Relaxed structures from a DFT study of a free-standing 0.83 nm thick (10-10) film of Al3Ir (P63/mmc); 7 atomic layers, both faces Al-terminated

They can include metastable forms, forms that only their symmetry keeps from distorting, and reference structures, such as a clean host or a free molecule. Many lattices were held, and may come from another functional.

A film (14 Al and 4 Ir atoms), relaxed in PBEsol:
18
Lattice="4.2693 0 0 0 7.7377 0 0 0 22.4" pbc="T T F"
Al 4.268 5.29 7.281
Al 4.264 2.529 7.571
Al 2.129 7.1 8.617
Al 2.132 4.416 8.72
Ir 2.13 1.929 8.853
Al 4.264 0.664 9.625
Ir 4.264 5.863 9.819
Al 4.266 3.304 10.234
Al 2.129 5.705 11.118
Al 2.13 1.842 11.268
Al 4.263 7.165 12.151
Ir 4.265 1.988 12.563
Al 4.265 4.525 12.772
Ir 2.13 5.792 13.534
Al 2.127 0.542 13.663
Al 2.13 3.224 13.779
Al 4.264 6.401 14.815
Al 4.262 1.423 15.102

A film (14 Al and 4 Ir atoms), relaxed in PBEsol:
18
Lattice="4.2693 0 0 0 7.7377 0 0 0 22.4" pbc="T T F"
Al 0 5.803 7.306
Al 0 1.934 7.547
Al 2.135 4.459 8.637
Al 2.135 7.147 8.637
Ir 2.135 1.934 8.846
Ir 0 5.803 9.946
Al 0 0.612 9.98
Al 0 3.257 9.98
Al 2.135 5.803 11.136
Al 2.135 1.934 11.264
Al 0 4.48 12.42
Al 0 7.126 12.42
Ir 0 1.934 12.454
Ir 2.135 5.803 13.554
Al 2.135 0.59 13.763
Al 2.135 3.279 13.763
Al 0 5.803 14.853
Al 0 1.934 15.094

A film (14 Al and 4 Ir atoms), relaxed in r2SCAN:
18
Lattice="4.2693 0 0 0 7.7377 0 0 0 22.4" pbc="T T F"
Al 4.267 5.277 7.312
Al 4.264 2.52 7.58
Al 2.129 7.097 8.636
Al 2.132 4.418 8.702
Ir 2.13 1.93 8.858
Al 4.264 0.67 9.653
Ir 4.264 5.865 9.847
Al 4.265 3.299 10.21
Al 2.129 5.718 11.118
Al 2.13 1.853 11.268
Al 4.264 7.163 12.175
Ir 4.265 1.992 12.537
Al 4.264 4.533 12.741
Ir 2.13 5.796 13.529
Al 2.129 0.546 13.681
Al 2.13 3.224 13.757
Al 4.264 6.392 14.806
Al 4.263 1.409 15.073
